Calculated properties

## orthorhombic Hf₀.₅Zr₀.₅O₂(100) film on an amorphous SiO₂ substrate, Hf atom (bonded to 6 O at 1.99 to 2.31 Å; 5.5 Å from the defect's centre; 1.4 Å into the orthorhombic Hf0.5Zr0.5O2 from the interface) at an O vacancy with added 2 H (charge +4; 0.4 Å into the amorphous SiO2 from the interface) in a stack
r²SCAN ΔSCF on HSE06 geometries results
remark: atoms' shifts narrowly missed their lab check; one small model of the interface; the alloy is an ordered stand-in; the passivant doesn't stay bonded at the defect; the frozen core made Hf's shifts 21% too large in test molecules
Hf 4f core-level binding-energy shift relative to the mean line inside the defect-free orthorhombic Hf₀.₅Zr₀.₅O₂: 0.85 eV

## monoclinic HfO2(001) on amorphous SiO2, Hf atom (bonded to 6 O at 2.02 to 2.39 Å and 1 N at 2.10 Å; bonded to the added N; 1.3 Å into the monoclinic HfO2 from the interface) at an O vacancy with added N (charge -1; 0.3 Å into the monoclinic HfO2 from the interface) in a stack
PBEsol ΔSCF on HSE06 geometries results
remark: atoms' shifts narrowly missed their lab check; one small model of the interface; the frozen core made Hf's shifts 21% too large in test molecules
Hf 4f BE shift vs. the mean BE inside defect-free m-HfO₂: -0.53 eV
initial-state Hf 4f binding-energy shift with respect to the mean peak position inside the monoclinic HfO₂ without the defect: -0.58 eV
core-hole screening contribution to the Hf 4f binding energy shift, referenced to the average over interior sites of defect-free m-HfO₂: 0.05 eV

## monoclinic HfO2(010) between Mo(110) electrodes with 5.6 more O per nm², Hf atom (bonded to 5 O at 1.99 to 2.41 Å and 1 Mo at 3.44 Å; 2.0 Å from the defect's centre; 2.6 Å into the monoclinic HfO2(010) from the electrode's outer plane) at an O vacancy (1.7 Å into the monoclinic HfO2(010) from the electrode's outer plane) in a stack
LAK ΔSCF on r²SCAN geometries results
remark: atoms' shifts narrowly missed their lab check; one small model of the interface; without the defect, a final state screened by an electron from the metal, up to 1 eV under the poorly screened one; a final state screened by an electron from the metal, up to 1 eV under the poorly screened one; the frozen core made Hf's shifts 21% too large in test molecules
XPS binding-energy shift of Hf 4f from the same atom's defect-free value: -0.16 eV

## amorphous HfO₂ film on amorphous In₂O₃, Hf atom (bonded to 6 O at 1.94 to 2.45 Å and 1 S at 2.74 Å; bonded to the added S; 3.4 Å into the amorphous HfO2 from the interface) at an O vacancy with added S (charge +2; 2.6 Å into the amorphous HfO2 from the interface) in a stack
PBEsol ΔSCF on HSE06 geometries results
remark: atoms' shifts narrowly missed their lab check; one small model of the interface; includes a wider rearrangement of the stack; the frozen core made Hf's shifts 21% too large in test molecules
XPS binding-energy shift of Hf 4f from the same atom's defect-free value: -0.02 eV
Hf 4f ΔBE, initial-state part (with defect minus without, same atom): 0.11 eV
Hf 4f chemical shift due to final-state effects, relative to the same atom in the defect-free system: -0.13 eV

## Pt(111)/monoclinic HfO₂(010)/Pt(111) stack, Hf atom (bonded to 5 O at 1.99 to 2.22 Å, 1 H at 2.31 Å and 1 Pt at 3.00 Å; bonded to the added H; 3.0 Å into the monoclinic HfO2(010) from the electrode's outer plane) at H on O's site (1.7 Å into the monoclinic HfO2(010) from the electrode's outer plane) in a stack
PBEsol ΔSCF on r²SCAN geometries results
remark: atoms' shifts narrowly missed their lab check; one small model of the interface; the frozen core made Hf's shifts 21% too large in test molecules
XPS binding-energy shift of Hf 4f from the same atom's defect-free value: 0.19 eV
Hf 4f ΔBE, initial-state part (with defect minus without, same atom): 0.28 eV
Hf 4f chemical shift due to final-state effects, relative to the same atom in the defect-free system: -0.09 eV

## baddeleyite (ZrO₂), hafnium-scandium pair (Hf_Zr–Sc_Zr), charge -1, atom: Hf with 7 O at 2.06 to 2.26 Å, part of the defect
HSE06 ΔSCF on r²SCAN geometries results
remark: such values missed their lab check, which had only other elements; the frozen core may make Hf's shifts 10 to 20% too large
ΔE_B(Hf 4f) relative to Hf_Zr (q = 0): -0.19 eV

## orthorhombic Hf₀.₅Zr₀.₅O₂(100) film on an amorphous Al₂O₃ substrate, Hf atom (bonded to 6 O at 2.01 to 2.22 Å; 2.2 Å from the defect's centre; 1.1 Å into the orthorhombic Hf0.5Zr0.5O2 from the interface) at an O vacancy (charge +2; at the interface) in a stack
HSE06 ΔSCF results
remark: atoms' shifts narrowly missed their lab check; one small model of the interface; the alloy is an ordered stand-in; the frozen core made Hf's shifts 21% too large in test molecules
Hf 4f core-level binding-energy shift relative to the mean line inside the defect-free orthorhombic Hf₀.₅Zr₀.₅O₂: 1.09 eV

## m-phase HfO₂(001) contacted on both sides by TaN(001), Hf atom (bonded to 5 O at 1.99 to 2.25 Å and 1 Cl at 2.52 Å; bonded to the added Cl; 3.5 Å into the monoclinic HfO2(001) from the electrode's outer plane) at Cl on O's site (2.2 Å into the monoclinic HfO2(001) from the electrode's outer plane) in a stack
LAK ΔSCF on r²SCAN geometries results
remark: atoms' shifts narrowly missed their lab check; one small model of the interface; the stack has a lower, rebuilt form; without the defect, a final state screened by an electron from the metal, up to 1 eV under the poorly screened one; a final state screened by an electron from the metal, up to 1 eV under the poorly screened one; the frozen core made Hf's shifts 21% too large in test molecules
XPS binding-energy shift of Hf 4f from the same atom's defect-free value: -0.08 eV